First-principles data

Calculations on orthorhombic AgHgSI (Pmma, no. 51) (+2.4% biaxial strain in the (001) plane) with DSH yield a calculated direct gap Eg,dir of 2.849 eV.
With HSE06 hybrid DFT, we obtain for rhombohedral MgPb4S4Se (R3m, no. 160) a calculated direct gap Eg,dir of 1.002 eV.
With HSE06+D3(BJ), we obtain for monoclinic C5H5NO3S (P2_1/c, no. 14) (at 6 GPa) a calculated direct gap Eg,dir of 4.120 eV.
Calculations on MgCd4S4Te (I-4m2) with DFT (PBEsol) yield a calculated direct gap Eg,dir of 0.692 eV.